DFT results

Calculations on the gas-phase reaction AlMeCl2(NH3) → AlMeCl2 + NH3 with PBE0-D3(BJ) yield an Al-N bond length to the leaving ligand in the reactant of 2.021 Å, a total Wiberg-Mayer bond order to the leaving ligand of 0.40, a relaxed stretching force constant of the bond being broken of 128 N/m, a q_Bader(leaving ligand) in the reactant of 0.03 e and a De to unrelaxed fragments of 169 kJ/mol.

Calculations on the gas-phase reaction AlMe3(NCMe) → AlMe3 + MeCN (NCMe: acetonitrile) with PBE0-D3(BJ) yield an Al-N bond length to the leaving ligand in the reactant of 2.058 Å, a total Wiberg-Mayer bond order to the leaving ligand of 0.42, a relaxed stretching force constant of the bond being broken of 79 N/m, a q_Bader(leaving ligand) in the reactant of -0.01 e and a De to unrelaxed fragments of 94 kJ/mol.

With PBE0-D3(BJ), we obtain for the gas-phase reaction AlCl(NMe2)2 → AlCl(NMe2) + NMe2 an Al-N bond length to the leaving ligand in the reactant of 1.766 Å, a total Wiberg-Mayer bond order to the leaving ligand of 0.88, a relaxed stretching force constant of the bond being broken of 395 N/m, a q_Bader(leaving ligand) in the reactant of -0.79 e and a De to unrelaxed fragments of 375 kJ/mol.

With PBE0-D3(BJ), we obtain for the gas-phase reaction AlMe2(NHiPr) → AlMe2 + NHiPr an Al-N bond length to the leaving ligand in the reactant of 1.775 Å, a total Wiberg-Mayer bond order to the leaving ligand of 0.96, a relaxed stretching force constant of the bond being broken of 377 N/m, a q_Bader(leaving ligand) in the reactant of -0.81 e and a De to unrelaxed fragments of 428 kJ/mol.

With PBE0-D3(BJ), we obtain for the gas-phase reaction Al(NH2)3 → Al(NH2)2 + NH2 (remark: a structure keeps a stray imaginary mode) an Al-N bond length to the leaving ligand in the reactant of 1.771 Å, a total Wiberg-Mayer bond order to the leaving ligand of 0.87, a relaxed stretching force constant of the bond being broken of 386 N/m, a q_Bader(leaving ligand) in the reactant of -0.82 e and a De to unrelaxed fragments of 445 kJ/mol.

Calculations on the gas-phase reaction AlH3(NEtMe2) → AlH3 + NEtMe2 with PBE0-D3(BJ) yield an Al-N bond length to the leaving ligand in the reactant of 2.060 Å, a total Wiberg-Mayer bond order to the leaving ligand of 0.42, a relaxed stretching force constant of the bond being broken of 115 N/m, a q_Bader(leaving ligand) in the reactant of 0.00 e and a De to unrelaxed fragments of 171 kJ/mol.

With PBE0-D3(BJ), we obtain for the gas-phase reaction AlCl2(NSi2H6) → AlCl2 + NSi2H6 (NSi2H6: disilylamido) an Al-N bond length to the leaving ligand in the reactant of 1.767 Å, a total Wiberg-Mayer bond order to the leaving ligand of 0.84, a relaxed stretching force constant of the bond being broken of 375 N/m, a q_Bader(leaving ligand) in the reactant of -0.80 e and a De to unrelaxed fragments of 466 kJ/mol.

Calculations on the gas-phase reaction AlH2(hmds) → AlH2 + hmds (hmds: bis(trimethylsilyl)amido) with PBE0-D3(BJ) yield an Al-N bond length to the leaving ligand in the reactant of 1.791 Å, a total Wiberg-Mayer bond order to the leaving ligand of 0.88, a relaxed stretching force constant of the bond being broken of 340 N/m, a q_Bader(leaving ligand) in the reactant of -0.81 e and a De to unrelaxed fragments of 470 kJ/mol.

Calculations on the gas-phase reaction AlMeCl2(py) → AlMeCl2 + pyridine (py: pyridine) with PBE0-D3(BJ) yield an Al-N bond length to the leaving ligand in the reactant of 2.010 Å, a total Wiberg-Mayer bond order to the leaving ligand of 0.43, a relaxed stretching force constant of the bond being broken of 137 N/m, a q_Bader(leaving ligand) in the reactant of 0.02 e and a De to unrelaxed fragments of 191 kJ/mol.

Calculations on the gas-phase reaction AlCl2(NMe2) → AlCl2 + NMe2 with PBE0-D3(BJ) yield an Al-N bond length to the leaving ligand in the reactant of 1.751 Å, a total Wiberg-Mayer bond order to the leaving ligand of 0.91, a relaxed stretching force constant of the bond being broken of 422 N/m, a q_Bader(leaving ligand) in the reactant of -0.77 e and a De to unrelaxed fragments of 382 kJ/mol.

Calculations on the gas-phase reaction AlH2(NCO) → AlH2 + NCO with PBE0-D3(BJ) yield an Al-N bond length to the leaving ligand in the reactant of 1.769 Å, a total Wiberg-Mayer bond order to the leaving ligand of 0.77, a relaxed stretching force constant of the bond being broken of 369 N/m, a q_Bader(leaving ligand) in the reactant of -0.86 e and a De to unrelaxed fragments of 523 kJ/mol.

With PBE0-D3(BJ), we obtain for the gas-phase reaction Al(NMe2)(OiPr)2 → Al(OiPr)2 + NMe2 an Al-N bond length to the leaving ligand in the reactant of 1.765 Å, a total Wiberg-Mayer bond order to the leaving ligand of 0.86, a relaxed stretching force constant of the bond being broken of 397 N/m, a q_Bader(leaving ligand) in the reactant of -0.80 e and a De to unrelaxed fragments of 380 kJ/mol.

Calculations on the gas-phase reaction AlEt3(NH3) → AlEt3 + NH3 with PBE0-D3(BJ) yield an Al-N bond length to the leaving ligand in the reactant of 2.071 Å, a total Wiberg-Mayer bond order to the leaving ligand of 0.40, a relaxed stretching force constant of the bond being broken of 99 N/m, a q_Bader(leaving ligand) in the reactant of 0.02 e and a De to unrelaxed fragments of 132 kJ/mol.

With PBE0-D3(BJ), we obtain for the gas-phase reaction Al(triaz)3 → Al(triaz)2 + triaz (triaz: 1,3-diisopropyltriazenido) an Al-N bond length to the leaving ligand in the reactant of 1.994 Å, a total Wiberg-Mayer bond order to the leaving ligand of 0.93, a q_Bader(leaving ligand) in the reactant of -0.83 e and a De to unrelaxed fragments of 499 kJ/mol.